Simulation summary

crystal & symmetry & method & remark & net magnetization [μB/atom] \\
\hline
KSr3Ti2Ta2O12 & P4/mmm & r2SCAN meta-GGA & - & 0.00 \\
Ca7Sn2Bi2 & R-3m & r2SCAN meta-GGA & - & 0.00 \\
Cs2AgAu & Fm-3m & r2SCAN+rVV10 & - & 0.00 \\
Zr6NbN8 & P6_3/mmc & r2SCAN meta-GGA & the magnetic order is undecided & 0.06 \\
MnCd2In4Pb2 & Immm & r2SCAN meta-GGA & - & 0.00 \\
LiLuTi2O6 & Pnma & r2SCAN meta-GGA & - & 0.00 \\
TlBiO2 & Pm & r2SCAN meta-GGA & - & 0.00 \\
tetragonal PbTiO3 & P4mm & HSEsol & - & 0.00 \\
copper germanate & R-3 & r2SCAN+U & - & 0.00 \\
Au6Sn7Si3P12 & C2 & r2SCAN+rVV10 & - & 0.00 \\
RbNaNb2Se4 & R3m & r2SCAN+rVV10 & - & 0.00 \\
NaAg3Ti2S6 & P31m & r2SCAN+rVV10 & - & 0.00 \\